Compound & Theory & Remark & Thermodynamic threshold energy at 0 K [eV] \\
\hline
gas-phase dissociative attachment (e + Pt(PF$_{3}$)$_{2}$ → PF$_{3}$⁻ + Pt(PF$_{3}$)) & ωB97M-V//ωB97X-D3(BJ) & not checked against measurements & 2.17 \\
the gas-phase dissociative ionization e⁻ + GeH3(NH2) → GeH3⁺ + NH2 + 2 e⁻ & CCSD(T)//ωB97X-D3(BJ) & not checked against measurements & 11.54 \\
dissociative electron capture by gaseous W(CF$_{3}$)F$_{5}$ to form the WF$_{5}$⁻ anion and neutral CF$_{3}$ & B2GP-PLYP-D3(BJ)//ωB97X-D3(BJ) & not checked against measurements & -0.53 \\
gas-phase ion-pair dissociation e⁻ + NbFCl$_{3}$ → NbFCl$_{2}$⁺ + Cl⁻ + e⁻ & ωB97M-V//ωB97X-D3(BJ) & not checked against measurements & 8.69 \\
gas-phase dissociative electron attachment e⁻ + MoOCl(NMe2) → MoCl(NMe2) + O⁻ & ωB97M-V//ωB97X-D3(BJ) & not checked against measurements; a ground state's spin is unsure & 4.97 \\
gas-phase ion-pair dissociation e⁻ + ZnFCl → ZnCl⁺ + F⁻ + e⁻ & PBE0-D3(BJ)//ωB97X-D3(BJ) & not checked against measurements & 10.74 \\
the gas-phase ion-pair formation e⁻ + SiCl2(OH)2 → SiCl2(OH)⁺ + OH⁻ + e⁻ & PBE0-D3(BJ)//ωB97X-D3(BJ) & not checked against measurements & 11.44 \\
gas-phase ion-pair formation e⁻ + PtMe → Pt⁻ + CH3⁺ + e⁻ & CCSD(T)//ωB97X-D3(BJ) & not checked against measurements & 10.66 \\
dissociative attachment of a free electron to HfClBr (gas phase, products HfBr⁻ and Cl) & B2GP-PLYP-D3(BJ)//ωB97X-D3(BJ) & not checked against measurements & 4.71 \\
gas-phase ion-pair formation e⁻ + SbCl2(OEt) → SbCl2⁻ + OEt⁺ (rearranged) + e⁻ & CCSD(T)//ωB97X-D3(BJ) & not checked against measurements; a ground state's spin is unsure & 7.66 \\
gas-phase dissociative ionization e⁻ + Si(NMe2)(OMe)2 → Si(NMe2)(OMe)⁺ + OCH3 + 2 e⁻ & r2SCAN-D4//ωB97X-D3(BJ) & not checked against measurements & 10.59 \\
Br-atom loss on electron ionization of gaseous GaHBr (products: GaH⁺ + Br + 2 e⁻) & CCSD(T)//ωB97X-D3(BJ) & not checked against measurements & 10.77 \\